DFT results

derived from first-order quasi-harmonic phonons in HSE06 (with r2SCAN's k-mesh correction) predicts that HfO2 (hafnium dioxide) [Pbca, #61] has a mean linear CTE (300–1000 K) mismatch with 5 × 10⁻⁶/K (HSE06) of 1.5 ×10⁻⁶ K⁻¹. derived from first-order quasi-harmonic phonons in HSE06 (with r2SCAN's k-mesh correction) gives BaY4Ge3Si2O17 [P-1, #2] a mean linear CTE (300–1000 K) mismatch with 5 × 10⁻⁶/K (HSE06) of 0.1 ×10⁻⁶ K⁻¹.